At the r²SCAN level, MgTeO4 (space group Cmmm, no. 65) shows a hole mass along the a-axis of 1.2 m₀, a m_h* (∥ c) of 1.9 m₀ and a m_h* (∥ b) of 2.2 m₀.
At the r²SCAN level, SrZnPuO5 (space group C2/c, no. 15) shows a m_h* (∥ b) of 16 m₀ and a m_h at 17° to [100] of 26 m₀.
According to r²SCAN, alpha-Gd2NCl3 has a m_h* (∥ c) of 3.0 m₀, a m_h* (∥ b) of 3.7 m₀ and a hole mass along the a-axis of 4.3 m₀.
According to r2SCAN+rVV10, Rb2P2S6 (space group Immm, no. 71) has a hole mass along the a-axis of 0.60 m₀, a m_h* (∥ c) of 1.2 m₀ and a m_h* (∥ b) of 10 m₀.
According to r²SCAN, AgV2O6H (space group C2/c, no. 15) has a hole effective mass along a direction 5° from [10−1] of 4.0 m₀, a m_h* (∥ b) of 5.5 m₀ and a hole effective mass at 29° from the c* axis of 5.6 m₀.
At the r²SCAN level, TlAg2CuF8 (space group I-4) shows a hole eff. mass (ab plane) of 3.8 m₀.
At the r2SCAN+rVV10 level, ordered Sr0.2Ca0.8Te (space group I4/mmm, no. 139) shows a hole eff. mass (ab plane) of 0.60 m₀ and a m_h* (∥ c) of 0.65 m₀.
According to r2SCAN+rVV10, C11H11BrN2O2S (space group P-1, no. 2) has a hole effective mass along a direction 15° from [1−10] of 1.5 m₀, a hole effective mass along a direction 9° from [110] of 5.1 m₀ and a hole effective mass at 6° from the c* axis of 11 m₀.
At the r²SCAN level, Ag2InGaS4 (space group I-4) shows a hole eff. mass (ab plane) of 1.3 m₀ and a m_h* (∥ c) of 0.74 m₀.
According to r2SCAN+rVV10, Tl2BaO2 (space group R-3m, no. 166) has a hole eff. mass (ab plane) of 0.93 m₀ and a m_h* (∥ c) of 0.54 m₀.
At the r²SCAN level, Cs6U5O12(AsO4)4 (space group P-1, no. 2) shows a m_h at 24° to [100] of 36 m₀.
At the r2SCAN+rVV10 level, C4H6ClN3O5 (space group Pca21) shows a m_h* (∥ c) of 5.8 m₀.
At the r2SCAN+rVV10 level, Ba2SrSb2 (space group P21/c, no. 14) shows a hole effective mass at 16° from the c* axis of 1.1 m₀, a m_h* (∥ b) of 2.1 m₀ and a m_h at 16° to [100] of 5.3 m₀.
At the r²SCAN level, RaCN2 (space group R-3m, no. 166) shows a hole eff. mass (ab plane) of 1.8 m₀ and a m_h* (∥ c) of 1.0 m₀.
At the r2SCAN+U level, GaCrO3 (space group C2/c, no. 15) shows a hole effective mass along a direction 15° from [101] of 10 m₀, a m_h* (∥ b) of 21 m₀ and a hole effective mass along a direction 18° from [10−1] of 30 m₀.
According to r²SCAN, SrSi7N10 (space group Pc, no. 7) has an effective mass of holes at 7° to the bc-plane normal of 1.6 m₀, a m_h* (∥ b) of 2.3 m₀ and a hole effective mass at 7° from the c axis of 11 m₀.
At the r²SCAN level, BaHo2PdO5 (space group P4/mbm, no. 127) shows a hole eff. mass (ab plane) of 3.3 m₀ and a m_h* (∥ c) of 2.4 m₀.
At the r2SCAN+rVV10 level, monoclinic Pb3(PO4)2 (space group C2/c) shows a m_h* (∥ b) of 1.5 m₀, a hole effective mass along a direction 4° from [101] of 2.4 m₀ and a hole effective mass along a direction 19° from [10−1] of 4.3 m₀.
At the r²SCAN level, Ag2GaBS4 (space group I-4, no. 82) shows a hole eff. mass (ab plane) of 0.84 m₀ and a m_h* (∥ c) of 2.0 m₀.
At the r2SCAN+rVV10 level, CuAlCOCl4 (space group P-1) shows a hole effective mass along a direction 21° from [1−10] of 15 m₀, a hole effective mass at 18° from the c axis of 20 m₀ and a hole effective mass along a direction 5° from [110] of 46 m₀.
According to r2SCAN+rVV10, Cs2KAuO2 (space group P42/mnm, no. 136) has a hole eff. mass (ab plane) of 2.8 m₀ and a m_h* (∥ c) of 3.5 m₀.
According to r²SCAN, CuNbF6 (space group R-3) has a hole eff. mass (ab plane) of 4.9 m₀ and a m_h* (∥ c) of 4.3 m₀.
According to r²SCAN, La2ZnPtO6 (space group R-3, no. 148) has a hole eff. mass (ab plane) of 2.4 m₀ and a m_h* (∥ c) of 1.9 m₀.
At the r²SCAN level, ordered Rb0.5K0.5MgH3 (space group P4/mmm, no. 123) shows a hole eff. mass (ab plane) of 0.75 m₀ and a m_h* (∥ c) of 0.76 m₀.